Simulation summary

HSE gives a Si vacancy near the interface of SiO2 on 4H-SiC(11-20) (0.7 Å into the 4H-SiC from interface 1, at a site bonded to 3 C + 1 O) (remark: one site in one model; the defect moves or rebonds away from this site; this method missed its lab check) a C-13 Fermi-contact coupling constant of the atom with the highest spin density, charge state +1 of 111.1 MHz.
HSE gives interstitial C near the interface of Al2O3 on 4H-SiC(0001) (5.4 Å into the 4H-SiC from interface 2, the C face, (000-1), of 4H-SiC against Al2O3, bonded to 1 C + 2 Si at charge +2, bonded to 4 Si at charge -2) (remark: one site in one model; its depth differs with its charge; this method missed its lab check) a C-13 Fermi-contact coupling constant of the atom with the highest spin density, charge state -1 of 37.0 MHz.
HSE gives C on O's site with added H near the interface of amorphous Al2O3 on β-Ga2O3(-201) (3.4 Å into β-Ga2O3 from interface 1) (remark: one site in one model; the passivant doesn't stay bonded at the defect; this method missed its lab check) a C-13 Fermi-contact coupling constant of the atom with the highest spin density, charge state +4 of 121.4 MHz.
HSE gives C on O's site with added H near the interface of amorphous Al2O3 on amorphous InGaZnO4 (6.3 Å into the amorphous InGaZnO4 from interface 2) (remark: one site in one model; its depth differs with its charge; this method missed its lab check) a C-13 Fermi-contact coupling constant of the atom with the highest spin density, charge state +2 of 42.2 MHz.